Computed values

## ordered In2BiSe0.75S0.25 (space group C222)
r²SCAN results
remark: doubtful: the cell and its end members may not have kept one structure
energy of mixing from In2BiSe and In2BiS in the I41/amd structure: 1.471 meV/atom

## ordered In2BiSe0.25S0.75 (space group C222)
PBEsol results
remark: doubtful: the cell and its end members may not have kept one structure
energy of mixing from In2BiSe and In2BiS in the I41/amd structure: 1.373 meV/atom